At the HSE06 on r2SCAN+rVV10 geometries level, Ba-site-substituted BaZrO3 in the perovskite structure (2 Ca per 8 f.u.) (one SQS supercell, lattice and ions fully relaxed) (remark: not checked against measurements; the perovskite cell's tilts and polarity may come from its cation order) shows an energy measured from the phase-separated perovskites 0.75 BaZrO3 + 0.25 CaZrO3 of 154.9 meV per formula unit.
At the HSE06+rVV10 on r2SCAN+rVV10 geometries level, Ag single atom on pristine 1T-phase ZrS2 monolayer, free-standing (remark: not checked against measurements; may not be converged) shows a barrier to cross the sheet from its landing position of 2.99 eV.
According to r2SCAN+rVV10, Al,Sc-codoped m-Hf0.5Zr0.5O2 (P21/c), 6.25% Al and 6.25% Sc per cation site, compensating V_O on 3.12% of O sites (fully relaxed, single Hf14Zr14Al2Sc2O62 SQS) has an average AIM (Bader) charge of Al of 2.59 e, an average AIM (Bader) charge of Hf of 2.71 e, an average AIM (Bader) charge of Zr of 2.68 e, an average AIM (Bader) charge of Sc of 2.10 e and an average AIM (Bader) charge of O of -1.37 e.
At the r2SCAN+rVV10 level, the reaction F* + H* → HF (ligand's removal by adsorbed hydrogen; following HF → F* + H*) on Ir(111) clean surface (A = 1.02 nm² per surface cell) (remark: not checked against measurements) shows an energy of reaction to the separated products of 0.28 eV, a reaction energy ΔE before by-product desorption, products adsorbed of 0.04 eV and an E_des (product) of 0.23 eV.
According to r2SCAN+rVV10, the etch step (*Cl)2(*O)(*OH)TiCl2 → the surface without it + TiCl4(g) (TiCl4 leaving; once the site has reacted with 4 HCl) on clean anatase TiO2(101) (surface area of 1.16 nm² per cell) has a ZPVE correction to the reaction energy to the isolated products of 0.01 eV.
At the HSE06-D3(BJ)//r2SCAN+rVV10 with a CCSD(T) cluster correction level, the etch step (*Si)(*SiH)2SiH + HF(g) → (*SiH)2SiHF + *SiH (HF breaking the Si-Si back bond) on Si(110) surface with each topmost Si atom bonded to one H atom (simulation cell of 1.25 nm²) (remark: not checked against measurements) shows a reactant adsorption energy (negative if bound) of -0.10 eV and a reaction energy from separated reactants to product of -0.56 eV.
According to HISS, V_{C}–As_{Si} in 4H-carborundum (P63mc) (hk configuration, Si(h) and C(k) sites, total magnetic moment 1 μ_B for q = 0 and 0 μ_B for q = -1) (remark: such values missed their lab check) has a vertical emission energy for radiative capture of an electron by the defect in charge state 0 of 0.26 eV, a Franck-Condon photoionization energy for electron release from charge -1 of 1.50 eV, a vertical PL energy, valence band hole captured by the defect at q = -1 of 2.18 eV and a vertical optical ionization energy, hole to the valence band, initial charge state 0 of 3.42 eV.
According to PBEsol on r2SCAN+rVV10 geometries, a freestanding (-101)-oriented monoclinic HfO2 (P21/c) thin film with a thickness of 8 cation layers (with 3 NH in place of 3 O per face in a 35 Å² surface unit cell) (remark: not checked against measurements) has a surface formation energy (mean of both faces, relative to the crystal and free NH3 and H2O at 0 K) of 2.70 J m⁻², an E − E_ref (ref.: bulk monoclinic P21/c with isolated NH3 and H2O at 0 K) of 730.6 meV per cation and a ΔE_rxn of the bare slab with NH3, evolving H2O, per O exchanged for NH (negative if exothermic) of 0.869 eV.
According to r2SCAN+rVV10, a free-standing (01-12) film of 8 cation layers cut from α (corundum, R-3c) Al2O3 (indexed on a 4.8 × 4.8 × 13.0 Å cell, with 1 HCl taken up on each face per 24 Å² cell) (remark: not checked against measurements; sensitive to the arrangement of H; the k-mesh can miss a band edge) has an Eea relative to the bulk conduction-band edge (mean of both sides) of 1.92 eV.
According to scalar-relativistic PBE0, an isolated pair of neutral Ni and Ru atoms (lowest electronic state found, relative to the separate atoms) (remark: not checked against measurements) has an interaction energy at a separation of 0.7 Å of 549.8 eV, an interaction energy at a separation of 0.8 Å of 311.6 eV, an interaction energy at a separation of 0.9 Å of 183.7 eV, an interaction energy at a separation of 1 Å of 110.5 eV, an interaction energy at a separation of 1.1 Å of 66.56 eV and an interaction energy at a separation of 1.2 Å of 39.81 eV.
According to r2SCAN with semicore states, an O atom (bonded to 1 In, 2 Ga and 1 Zn at 1.86 to 2.22 Å) in amorphous InGaZnO4 cooled from the melt at 270 K/ps (pristine, quenched model 1) (remark: such values missed their lab check; a learned potential made the glass) has an electric quadrupole coupling constant C_Q of the O-17 nucleus of -3.64 MHz.
According to HISS, V_{Si}–B_{Ge} in zinc blende Si0.5Ge0.5 (atomically ordered alloy, net magnetization 0 μB/cell (q = +1), 1 μB/cell (q = 0)) has a mass-weighted atomic displacement between the relaxed +1 and 0 charge states of 3.96 amu^½ Å and a maximum ionic displacement between the +1 and 0 charge states of 0.28 Å.
At the r2SCAN level, a Ga atom (bonded to 4 O; 3.79 Å from the defect) at an O vacancy (charge +2; the missing O was bonded to 2 Ga; nearest metals Ga at 2.4 Å, Ga at 2.7 Å, Ga at 3.0 Å, Ga at 3.3 Å and Ga at 3.5 Å) in Ga2O3 in the amorphous phase (remark: not checked against measurements; a learned potential made the glass; without the cell's charged background, about 0.2 eV higher per unit of positive charge; with the core hole its sign may differ) shows a Ga 1s binding energy shift in the initial-state approximation, relative to the Ga mean in the pristine film of 0.24 eV and an initial-state Ga 1s core-level binding energy shift relative to the same atom in the defect-free structure of 0.12 eV.
According to r2SCAN, a Ga atom (bonded to 5 O; to 4 O without the defect; 2.76 Å from the defect) at interstitial H (charge -1; as H on metal; nearest metals Ga at 1.6 Å, Ga at 2.4 Å, Zn at 2.4 Å, Ga at 2.8 Å and Zn at 2.9 Å) in amorphous In-Ga-Zn-O (In:Ga:Zn = 1:3:2) (remark: such values missed their lab check; a learned potential made the glass; usually not the lowest form at this charge; includes a lasting rearrangement of the glass) has a ⁷¹Ga QCC (C_Q) of 21.8 MHz and a ηQ of 0.01.
According to r2SCAN with HSE06 band edges, the point defect Ge_{Li} in trigonal lithium metaniobate (remark: the host's gap is unsure) has a (3+/+) transition level above the valence band of 4.16 eV and a (3+/+) transition level below the conduction band of 0.88 eV.
According to LDA, AlN, layered hexagonal, buckling suppressed by constraint, Cr dopant on 41.7% of cation sites (fully relaxed, single Al28Cr20N48 SQS) (remark: the same calculation in HSE06 missed its lab check; a structure wasn't relaxed in its final electronic state; an electronic state is unsure; a structure has almost no gap, so the k-mesh may be too coarse) has a calculated band gap Eg (counting any defect levels) of 0.00 eV.
At the PBEsol ΔSCF on r2SCAN+rVV10 geometries level, a Cl atom (bonded to 3 Cu of the surface) of reacted Al2Cl6 (split into Al2Cl5 (on Cu) and Cl (on Cu)) on pristine Cu(111) (areal coverage of 1.14 per square nanometer) (remark: not checked against measurements; other products may be lower) shows a ΔBE(Cl 2p3/2) vs. Cl bonded to 2 Al in gas-phase Al2Cl6, after adding the work function Φ of the adsorbate-free surface of -4.21 eV.
According to HSE06, wurtzite Al0.67Sc0.33N with B on 16.7% of the cation sites (stress-free, one quasi-random Al24Sc16B8N48 cell) (remark: the same calculation in r2SCAN+rVV10 missed its lab check) has a thickness-extensional coupling factor squared, k_t² of 17.4 %.
At the HSE06 level, tin atom replacing gallium in a free-standing GaSe monolayer (remark: not checked against measurements) shows a formation energy when neutral (from α-Sn and solid Ga) of 1.89 eV.
At the PBEsol + Boltzmann transport with a constant mean free path level, Hf9Ni11 (I4/m) (r2SCAN-optimized geometry) (remark: the same calculation in r2SCAN missed its lab check) shows a Hall carrier concentration nH at 295 K (from the magnitude of the mean RH) of 1.67 ×10²² cm⁻³ and a Hall-effect mobility at 295 K per nm of carrier mean free path of 1.68 cm2/V·s.
According to r2SCAN+rVV10, wz-Al0.75Sc0.25N with a cation-site Y concentration of 2.08% (fully relaxed, single Al35Sc12YN48 SQS) has an average AIM (Bader) charge of Al of 2.49 e, an average AIM (Bader) charge of Sc of 1.88 e, an average AIM (Bader) charge of Y of 1.95 e and an average AIM (Bader) charge of N of -2.33 e.
According to harmonic transition-state theory on optB88-vdW//rev-vdW-DF2, decomposition of surface-bound CH3NH to CH2NH* and H* on Ru/Si-terminated CsCl-type RuSi (110) (remark: the same calculation in rev-vdW-DF2 missed its lab check on barriers) has a log10 k_fwd (s⁻¹) at 200 °C of 2.5, a log10 k_fwd (s⁻¹) at 300 °C of 4.3, a log10 k_fwd (s⁻¹) at 400 °C of 5.5 and a log10 of the backward rate constant in site⁻¹ s⁻¹ at 300 °C and unit coverages of 7.8.
According to r2SCAN + harmonic transition-state theory, a Si DB (back bonds: 2 Ge, 1 Si) near the HfO2/SiO2/Si0.75Ge0.25(001) interface (Si0.75Ge0.25 pseudomorphic to Si) (0.6 Å into the Si0.75Ge0.25 from interface 4, the lower (001) face of Si0.75Ge0.25 against SiO2, total charge +1, reaction: Si-H → bare Si + H in a nearby bond) (remark: one path at one site in one model; only H's modes are counted; no tunnelling; the same calculation in HSE06 missed its lab check) has a kH/kD for the reverse reaction at 125 °C of 2.0 and a kH/kD for the reverse reaction at 400 °C of 1.6.
According to harmonic transition-state theory on r2SCAN+rVV10//rev-vdW-DF2, the reaction AlCpI* → AlI* + (Cp)* on Al-terminated θ-CuAl2(001) (remark: the same calculation in rev-vdW-DF2 missed its lab check on barriers) has a log10 k_fwd (s⁻¹) at 200 °C of 9.4, a log10 k_fwd (s⁻¹) at 300 °C of 9.6, a log10 k_fwd (s⁻¹) at 400 °C of 9.7 and a log10 of the backward rate constant in site⁻¹ s⁻¹ at 300 °C and unit coverages of 9.8.